C (Fd-3m), F on C's site, charge -1, C3v symmetry by PBEsol at r2SCAN's lattice -> bond length F-C (at the defect) 1.340 Å